Simulation summary

| Compound | Space group | Theory | Directionally averaged hole effective mass (harmonic mean) [m_e] |
|---|---|---|---|
| InBNP | P3m1 | LAK | 0.318 |